Simulation summary

orthorhombic RuB₂ (001) on a rhombohedral BaSnF₆ (11-20) substrate | r²SCAN+rVV10 | d_min (film–substrate): 2.27 Å | interfacial dipole: -0.03 eV
hexagonal Ti₃SiC₂ (0001) on a cubic Ar (100) substrate | r²SCAN+rVV10 | d_min (film–substrate): 3.85 Å | interfacial dipole: 0.13 eV
tetragonal ZnSnSb₂ (101) with a tetragonal CuGaS₂ (101) overlayer | r²SCAN+rVV10 with HSE06 band edges | valence band discontinuity ΔEv (positive if higher in CuGaS₂): -1.41 eV | conduction band discontinuity ΔEc (positive if higher in CuGaS₂): 0.41 eV
film of hexagonal TaB₂ (10-12) on cubic PbTiO₃ (100) | r²SCAN+rVV10 with HSE06 band edges (remark: this method failed a lab check: a barrier's change between two metals on one substrate) | electron barrier height: 0.28 eV | hole barrier height: 2.42 eV
cubic LuIr₂ (100) on a monoclinic HfZrO₄ (001) [ferroelectric hafnia (100)] substrate | r²SCAN+rVV10 (remark: this method failed a lab check: work of separation) | separation work: 2.34 J/m^2
YNi3 on AlN(0001) | DFT (r2SCAN) | interfacial energy: 1.61 J/m^2
Cmcm TiSi2(010) on Pm-3m TmIn3(100) | r²SCAN+rVV10 | separation work: 2.25 J/m^2 | d_min (film–substrate): 2.65 Å | work function of TiSi₂ minus that of TmIn₃: 0.01 eV
Ir2Si on Si(110), with segregated F | r²SCAN with HSE06 band edges (remark: this method failed its lab check) | electron barrier height: 0.71 eV | hole barrier height: 0.41 eV